First-principles data

At the r2SCAN level, Cd3S2Te (space group P63mc) shows a shear modulus (Hill average) of 15.27 GPa, a Young's modulus (Hill average) of 41.70 GPa, an elastic constant C11 of 73.54 GPa, an elastic constant C12 of 42.93 GPa and an elastic constant C13 of 37.25 GPa.
At the MACE-MPA-0 (machine-learned potential) level, YFeZn5 (space group P4/mmm) (remark: not the ground state) shows a shear modulus (Hill average) of 30.75 GPa, a Young's modulus (Hill average) of 79.94 GPa, a highest zone-centre vibration of the computed cell of 219.4 cm⁻¹, a Poisson's ratio (Hill average) of 0.300, a longitudinal speed of sound in a polycrystal of 4.173 km/s and a transverse speed of sound in a polycrystal of 2.232 km/s.
According to PBEsol, BaScSnF (space group P4/nmm, #129) has a shear modulus (Hill average) of 20.58 GPa, a Young's modulus (Hill average) of 52.72 GPa, an elastic constant C11 of 76.03 GPa, an elastic constant C12 of 27.97 GPa and an elastic constant C13 of 31.06 GPa.
At the SevenNet-0 (machine-learned potential) level, YCuPb (space group P6<sub>3</sub>/mmc, #194) shows a shear modulus (Hill average) of 19.35 GPa, a Young's modulus (Hill average) of 52.90 GPa, an elastic constant C11 of 121.8 GPa, an elastic constant C12 of 80.30 GPa, an elastic constant C13 of 56.29 GPa and an elastic constant C33 of 56.50 GPa.